TaSbAs (space group P4/nmm) | r²SCAN | volumetric mass density 10.52 g/cm³ | E_hull (compound itself excluded from the hull) 287 meV per atom | atomization energy per atom 4.59 eV atom⁻¹ | density of states at the Fermi energy 0.33 per eV per atom
CN3NaSi (space group Pbca) | r²SCAN | volumetric mass density 2.28 g/cm³ | E_hull (compound itself excluded from the hull) 18 meV per atom | atomization energy per atom 5.34 eV atom⁻¹
Pd13Tl3 (space group P4/mmm) | r²SCAN | volumetric mass density 12.85 g/cm³ | E_hull (compound itself excluded from the hull) 18 meV per atom | atomization energy per atom 3.89 eV atom⁻¹ | density of states at the Fermi energy 0.86 per eV per atom
LaMgAlS4 (space group Ama2) | r²SCAN | volumetric mass density 3.29 g/cm³ | atomization energy per atom 4.83 eV atom⁻¹